DFT results

We ran TASK on BeKPO4 in Pna21 and found that its calculated bandgap is 8.56 eV.
We ran HSE06 on Zn2BeO3 in Imm2 and found that its calculated bandgap is 3.56 eV.
When Sn3Ba7O2 in Cmmm is calculated with r²SCAN, the calculated bandgap is 0.00 eV.
When kilchoanite (Ca3Si2O7) is calculated with DD-r2SCANH, the calculated bandgap is 8.44 eV.